DFT results

rhombohedral molybdenum(IV) sulfide, Ni at an interstitial site / r²SCAN+rVV10 with HSE06 band edges (remark: a lower state may be missing; a further charge may be stable) / highest stable charge 1 e / lowest stable charge 0.00 e
unsupported 8-cation-layer (011) slab cleaved from ferroelectric o-Hf0.5Zr0.5O2 (Pca21), polar axis ∥ c, alternating Hf/Zr planes, relaxed in-plane cell, as-cut areas, clean, +/− faces from as-cut P / HSE06 on r²SCAN+rVV10 geometries (remark: not checked against measurements) / energy of the crystal that it was cut from relative to the bulk monoclinic (P21/c) phase 66.5 meV per cation
single B atom on a pristine freestanding hexagonal SiO2 bilayer / transition-state theory on rev-vdW-DF2 on r²SCAN+rVV10 geometries (remark: not checked against measurements; rough, by a factor of ten or more; no tunnelling) / log10 of the rate of crossing the barrier through the sheet in s⁻¹ (from where it lands, 25 °C) 8.6 / log10 of the rate of crossing the barrier through the sheet in s⁻¹ (from where it lands, 400 °C) 10.7
a-In–Ga–Zn–O with cation ratio In:Ga:Zn = 4:1:1, Zn atom (bonded to 4 O at 1.97 to 2.02 Å), defect-free, melt-quenched sample 1 / HSE06 on r²SCAN geometries (remark: such values missed their lab check; a learned potential made the glass) / quadrupole coupling C_Q of ⁶⁷Zn -10.6 MHz
4H-silicon carbide in P63mc, No. 186, complex formed by H at an interstitial site and Be replacing Si, at the k site of the Si sublattice, magnetization 1 μB (charge state 0) and 0 μB (charge state -1), metastable geometry in charge state -1 / HSE / transition level above valence band (0/-1) 0.28 eV / transition level below conduction band (0/-1) 2.86 eV
rutile cell of 24 TiO2 formula units with 2 Ti replaced with Ga and 1 O atom removed, lowest arrangement found, stress-free, space group Amm2, the ideal rutile cell's axes a ≤ b, single domain at 0 K and fixed strain / r²SCAN+rVV10 with PBEsol's Born charges and ε∞ (remark: this method missed its lab check; functionals disagree over twofold along one direction; undoped rutile TiO2 comes out much too soft) / lowest principal static permittivity 134 / middle principal static permittivity 176 / highest principal static permittivity 403
a-In–Ga–Zn–O with cation ratio In:Ga:Zn = 1:1:4, Zn atom (bonded to 5 O; 3.22 Å from the defect) at an O vacancy holding one H (charge -1; as H on metal; the missing O was bonded to 2 Ga and 1 Zn; nearest metals Ga at 1.8 Å, Zn at 1.9 Å, Ga at 2.7 Å, Ga at 3.1 Å and Ga at 3.4 Å) / r²SCAN (remark: such values missed their lab check; a learned potential made the glass; it may ionize in a larger cell; metals trap two of the electrons, and in HSE06 such forms are almost never as stable as charge +1) / quadrupole coupling C_Q of ⁶⁷Zn 7.6 MHz / field-gradient asymmetry η 0.34
inward diffusion of H at the Al(111) surface, 2.0 H atoms/nm², from its most stable site on the surface to that up to 2.15 Å deep, no tunneling / BEEF-vdW + harmonic transition-state theory on rescaled rev-vdW-DF2 geometries and vibrations / log10 of the rate constant in s⁻¹ (200 °C) 6.8 / log10 of the rate constant in s⁻¹ (300 °C) 8.0 / log10 of the rate constant in s⁻¹ (400 °C) 8.8
stack of monoclinic HfO2(001) between TaC(001) electrodes, interface-1 / HSE (remark: one small model of the interface; this method failed its lab check) / electron barrier from the Fermi level to the oxide's CBM 0.86 eV
bare (111) face of copper, reaction HfCp(NMe2)3 → C11H22HfN3* + H* (by C-H scission; HfCp(NMe2)3 = (cyclopentadienyl)tris(dimethylamido)hafnium) at a full inhibitor layer of pyrrole (bound by pyrrole → C4H4N* + ½ H2; 4.0 per nm²), less one molecule per cell,, lateral cell area 1.48 nm², under 10 Pa of gas / transition-state theory on optB88-vdW//r²SCAN+rVV10 (remark: not checked against measurements; with estimated vibrations) / Arrhenius activation energy of the reaction from the adsorbed state (250 °C) 0.53 eV / log10 of the rate constant of the reaction from the adsorbed state in s⁻¹ (250 °C) 7.6 / log10 of the reaction probability per collision (250 °C) -0.3
gaseous As(OH)2, name: dihydroxoarsenic / PBE0-D3(BJ)//ωB97X-D3(BJ) (remark: not checked against measurements) / vertical ionization energy 7.88 eV / adiabatic ionization energy 7.56 eV / vertical electron affinity 0.17 eV / adiabatic electron affinity 0.70 eV / anion vertical detachment energy 0.94 eV
reaction Mo((CH3)3CN)2(N(CH3)2)2* → Mo((CH3)3CN)2(CH3NCH2)(N(CH3)2)* + H* on Mo(110) precovered with 9.1 O per nm², surface cell area 1.75 nm² / harmonic transition-state theory on RPBE//rev-vdW-DF2 (remark: the layer rearranges into a higher form than its reference, and a lower one may exist; the barrier may be too high, as the path starts above the reactants' lowest state; may be too fast, as any rise to the separated fragments isn't counted; the reactant is unbound in this method, so this means little) / log10 of the forward rate constant in s⁻¹ (200 °C) 9.3 / log10 of the forward rate constant in s⁻¹ (300 °C) 9.9 / log10 of the forward rate constant in s⁻¹ (400 °C) 10.4
a-In–Ga–Zn–O with cation ratio In:Ga:Zn = 1:2:1, O atom (bonded to 1 In, 1 Ga and 1 Zn; 2.60 Å from the defect) at an O vacancy holding two H (charge 0; as two H on metals; the missing O was bonded to 1 In, 2 Ga and 1 Zn; nearest metals Zn at 1.9 Å, Ga at 2.0 Å, In at 2.2 Å, Ga at 3.0 Å and Ga at 3.2 Å) / LAK on r²SCAN geometries (remark: such values missed their lab check; a learned potential made the glass; includes a lasting rearrangement of the glass) / quadrupole coupling C_Q of ¹⁷O 4.59 MHz
sublimation 1/2 Zr2(C8H14NO2)2(OiPr)6(s) → ZrC17H35NO5(g) (C8H14NO2 has SMILES COCCN=C(C)C=C(C)[O-]), molecular solid crystallizing in P-1, primitive cell containing 1 formula unit / PBE0-D4//rev-vdW-DF2 (remark: the same calculation in rev-vdW-DF2 missed its lab check on differences between like compounds) / static sublimation energy (no vibrations) 138.6 kJ/mol / sublimation enthalpy at 298 K (estimated as the static energy minus 2RT) 133.7 kJ/mol
fluorosilicate glass (SiOF) with 7% F (modelled as Si36F8O68), reaction Si-F + H2O → Si-OH + HF of one molecule with one Si-F bond, at one 1.58 Å bond picked for a low transition state, with the attacked Si bonded to 1 F and 3 O, and the leaving F to 1 Si, before the molecule comes / r²SCAN+rVV10 (remark: the glass is a bond-switching model) / Bader charge of the attacked Si 3.27 e / Bader charge of the leaving F -0.84 e
one H substituting for O in amorphous In-Ga-Zn oxide (In:Ga:Zn = 1:3:2), averaged across sites, EF at the CBM, relative to half the O2 and half the H2 energies / HSE (remark: a learned potential made the glass; not checked against measurements; some of its traps are shallow in r2SCAN, and may ionise in a larger cell) / formation energy (charge -1) 4.48 eV
amorphous In-Ga-Zn oxide (In:Ga:Zn = 3:2:1), O vacancy (charge +1; the missing O was bonded to 2 In and 1 Ga; nearest metals In at 1.8 Å, In at 2.1 Å, Ga at 2.3 Å, In at 3.0 Å and Ga at 3.4 Å) / LAK on r²SCAN geometries (remark: not checked against measurements; a learned potential made the glass; it may ionize in a larger cell; this form is never the stable one in HSE06) / standard deviation of the whole ESR pattern from In, Ga and H hyperfine splittings 473.2 mT / standard deviation of the whole ESR pattern from In, Ga and H hyperfine splittings (without the nucleus that adds most) 22.4 mT / participation ratio of the spin (as a share of a cell of about 170 atoms) 0.034
zinc-blende Si0.5Ge0.5, complex formed by a vacant Si site and P replacing Si, an ordered alloy, charge 0, spin 1/2, about C1 symmetry, nucleus: Si with 4 Ge at 2.40 to 2.41 Å, 2.41 Å from the atom with the most spin / r²SCAN on HSE06 geometries (remark: the ground state is unsure; the isotropic part lacks core polarization) / isotropic ²⁹Si hyperfine coupling a -19.0 MHz / axial ²⁹Si hyperfine coupling b (A∥ = a + 2b) -4.47 MHz
(101)-oriented α-cristobalite SiO2 whose surface, originally holding 4.9 F/nm², has lost 1.8 O/nm² and gained 2 F for every O lost, removal of one surface atom as SiF4(g), 1.63 nm² surface cell / RPBE//r²SCAN+rVV10 (remark: not checked against measurements; an upper bound) / removal energy (at the easiest site found, with any ligands taken from the surface) 1.64 eV
gas-phase reaction Mo(NMe2)6 + H2O → Mo(NMe2)5(OH) + HNMe2 / transition-state theory on ωB97M(2)//PBE0-D3(BJ) (remark: not checked against measurements; the barrier from the reactants' complex may be much higher) / log10 of the rate per molecule in s⁻¹ under 100 Pa of the co-reactant (200 °C) -18.7 / log10 of the rate per molecule in s⁻¹ under 100 Pa of the co-reactant (300 °C) -15.1 / log10 of the rate per molecule in s⁻¹ under 100 Pa of the co-reactant (400 °C) -12.5
gaseous HCOF, name: formyl fluoride / CCSD(T)//ωB97X-D3(BJ) / vertical ionization energy 12.72 eV / adiabatic ionization energy 12.32 eV
I-loss channel forming SiHI⁻ in DEA to gaseous SiHI2 / r²SCAN-D4//ωB97X-D3(BJ) (remark: not checked against measurements) / thermochemical threshold energy at 0 K 0.54 eV
Al(CH3CH(CH2)CH3)2* + Ti(CH3)Cl3* → Al(CH3CH(CH2)CH3)2Cl* + Ti(CH3)Cl2* on the Al-terminated γ-TiAl(110) surface / r²SCAN+rVV10//rev-vdW-DF2 (remark: this method puts whole depositions too far uphill; the energy of spin polarization is rev-vdW-DF2's; the slab's lower magnetic state isn't used) / reaction energy (each species adsorbed separately) 0.37 eV
F-terminated α-Al2O3(0001) (15.3 F/nm²), ligand transfer F* + SiCl4 → Cl* + SiFCl3, which hands Cl to a top Al atom (originally bonded to 3 O and 3 F), 1.37 nm² surface cell / r²SCAN+rVV10 / Cl-Al distance at the transition state (a bond that the reaction forms) 2.20 Å / Si-F distance at the transition state (a bond that the reaction forms) 1.82 Å / Si-Cl distance at the transition state (a bond that the reaction breaks) 2.42 Å / F-Al distance at the transition state (a bond that the reaction breaks) 1.81 Å / lower bound on the transition state's imaginary frequency 59 cm-1